compound & system & method & remark & d$_{min}$(Cl_ads-In_surf) [Å] & d$_{min}$(Al_ads-As_surf) [Å] & largest change in Al-Cl bond length on adsorption [Å] & largest change in Al-C bond length on adsorption [Å] \\
\hline
AlMe2Cl adsorbed on bare In0.5Ga0.5As(110) & coverage 0.69 per nm², intact & r2SCAN+rVV10 & the alloy is an ordered stand-in & 2.65 & 2.54 & 0.170 & 0.034 \\